Formula & System & Theory & Remark & Result \\
\hline
hydroxylated m-ZrO2(-111) at a bridging OH coverage of 4.5 nm⁻² & F atom (bonded to H, and to Zr of the surface; donating an H bond to O) of intact adsorbed HF, adsorbate coverage of 0.75 per nm² & r2SCAN ΔSCF on r2SCAN+rVV10 geometries & not checked against measurements; at best metastable, as a reacted form is lower & core-level F 1s binding-energy shift (relative to F bonded to H in gaseous HF) -4.05 eV; initial-state part of the F 1s shift (relative to F bonded to H in gaseous HF) -0.78 eV; final-state (screening) part of the F 1s shift (relative to F bonded to H in gaseous HF) -3.27 eV \\
the second intermediate in the aqueous cleavage of the Ge-N bond of GeF3-NHGe(OH)3 (a cluster model of the oxidised surface of a nitride of Ge) by water & 3 further explicit waters, in pure water, associative path; at this point: adduct & B3LYP-D4/C-PCM & - & Ge-N distance (bond to the leaving group) 1.824 Å; Ge-O distance (new bond) 1.803 Å; angle between the new bond and the bond to the leaving group 129 degrees \\